Simulation summary

[r²SCAN] Ba2MnFeO5 [Aem2]: maximal altermagnetic spin-splitting energy = 0.13 eV, average altermagnetic spin splitting = 0.015 eV, E(lowest non-altermagnetic order) − E(lowest altermagnetic order) = 13.7 meV per magnetic atom
[r2SCAN+U] LiCr2F6 [P4_2nm]: maximal altermagnetic spin-splitting energy = 0.05 eV, average altermagnetic spin splitting = 0.017 eV, E(lowest non-altermagnetic order) − E(lowest altermagnetic order) = 1.1 meV per magnetic atom
[r2SCAN+U] FeF4 [Fdd2]: maximal altermagnetic spin-splitting energy = 0.33 eV, average altermagnetic spin splitting = 0.045 eV, E(lowest non-altermagnetic order) − E(lowest altermagnetic order) = 4.2 meV per magnetic atom
[r2SCAN+rVV10] KTiF3 [I4/mcm]: maximal altermagnetic spin-splitting energy = 0.01 eV
[r2SCAN+U+rVV10] KNiCl3 [P6_3cm]: maximal altermagnetic spin-splitting energy = 0.04 eV, E(lowest non-altermagnetic order) − E(lowest altermagnetic order) = 0.3 meV per magnetic atom
[r²SCAN] CaFeOSe [Cmc2_1]: maximal altermagnetic spin-splitting energy = 0.08 eV, average altermagnetic spin splitting = 0.008 eV, E(lowest non-altermagnetic order) − E(lowest altermagnetic order) = 1.4 meV per magnetic atom
[r2SCAN+U] NiPtO3 [R3c]: maximal altermagnetic spin-splitting energy = 0.22 eV, average altermagnetic spin splitting = 0.033 eV, E(lowest non-altermagnetic order) − E(lowest altermagnetic order) = 6.2 meV per magnetic atom
[r2SCAN+U] ordered MnBr0.5Cl1.5 [P2_1]: maximal altermagnetic spin-splitting energy = 0.29 eV, average altermagnetic spin splitting = 0.066 eV, E(lowest non-altermagnetic order) − E(lowest altermagnetic order) = 12.4 meV per magnetic atom
[r2SCAN+U+rVV10] LiTiCl3 [F222]: maximal altermagnetic spin-splitting energy = 0.04 eV, average altermagnetic spin splitting = 0.007 eV, E(lowest non-altermagnetic order) − E(lowest altermagnetic order) = 0.5 meV per magnetic atom
[r2SCAN+U] CoCrO(PO4) [C2/c]: maximal altermagnetic spin-splitting energy = 0.53 eV, average altermagnetic spin splitting = 0.101 eV
[r2SCAN+U] Li2Ni4TeO8 [I4/mmm]: maximal altermagnetic spin-splitting energy = 0.14 eV, average altermagnetic spin splitting = 0.020 eV, E(lowest non-altermagnetic order) − E(lowest altermagnetic order) = 23.6 meV per magnetic atom
[r²SCAN] TlCu2F5 [C2/c]: maximal altermagnetic spin-splitting energy = 0.23 eV, average altermagnetic spin splitting = 0.053 eV, E(lowest non-altermagnetic order) − E(lowest altermagnetic order) = 5.3 meV per magnetic atom
[r²SCAN] Ba4Mn3O10 [Cmce]: maximal altermagnetic spin-splitting energy = 0.07 eV, average altermagnetic spin splitting = 0.006 eV, E(lowest non-altermagnetic order) − E(lowest altermagnetic order) = 0.0 meV per magnetic atom
[r2SCAN+U] AlCr3O6 [C2]: maximal altermagnetic spin-splitting energy = 0.14 eV, E(lowest non-altermagnetic order) − E(lowest altermagnetic order) = 7.3 meV per magnetic atom
[r²SCAN] CsFeOSe [Ima2]: maximal altermagnetic spin-splitting energy = 0.26 eV, average altermagnetic spin splitting = 0.040 eV, E(lowest non-altermagnetic order) − E(lowest altermagnetic order) = 87.9 meV per magnetic atom
[r²SCAN] AgMn2BS4 [Pmn21]: maximal altermagnetic spin-splitting energy = 0.17 eV, average altermagnetic spin splitting = 0.020 eV, E(lowest non-altermagnetic order) − E(lowest altermagnetic order) = 0.0 meV per magnetic atom
[r2SCAN+U] RbNiPO4 [Pna2_1]: maximal altermagnetic spin-splitting energy = 0.12 eV, average altermagnetic spin splitting = 0.013 eV, E(lowest non-altermagnetic order) − E(lowest altermagnetic order) = 0.7 meV per magnetic atom
[r²SCAN] CsAgCuF6 [C2/c]: maximal altermagnetic spin-splitting energy = 0.16 eV, average altermagnetic spin splitting = 0.036 eV, E(lowest non-altermagnetic order) − E(lowest altermagnetic order) = 43.9 meV per magnetic atom
[r2SCAN+U] orthorhombic YFeO3 [Pnma]: maximal altermagnetic spin-splitting energy = 0.11 eV, average altermagnetic spin splitting = 0.018 eV, E(lowest non-altermagnetic order) − E(lowest altermagnetic order) = 28.2 meV per magnetic atom
[r2SCAN+U] lanthanum orthoferrite (LaFeO3): maximal altermagnetic spin-splitting energy = 0.09 eV, average altermagnetic spin splitting = 0.012 eV, E(lowest non-altermagnetic order) − E(lowest altermagnetic order) = 33.1 meV per magnetic atom
[r2SCAN+U] Cr2HF7 [I4_1md]: maximal altermagnetic spin-splitting energy = 0.28 eV, average altermagnetic spin splitting = 0.041 eV, E(lowest non-altermagnetic order) − E(lowest altermagnetic order) = 2.3 meV per magnetic atom
[r2SCAN+U+rVV10] Mn2FeCl6 [Pnnm]: maximal altermagnetic spin-splitting energy = 0.44 eV, average altermagnetic spin splitting = 0.094 eV, E(lowest non-altermagnetic order) − E(lowest altermagnetic order) = 10.7 meV per magnetic atom
[r2SCAN+U] FeBrF2 [C222_1]: maximal altermagnetic spin-splitting energy = 0.22 eV, average altermagnetic spin splitting = 0.051 eV, E(lowest non-altermagnetic order) − E(lowest altermagnetic order) = 26.4 meV per magnetic atom
[r2SCAN+U] perovskite NaFeF3: maximal altermagnetic spin-splitting energy = 0.01 eV, average altermagnetic spin splitting = 0.003 eV, E(lowest non-altermagnetic order) − E(lowest altermagnetic order) = 8.5 meV per magnetic atom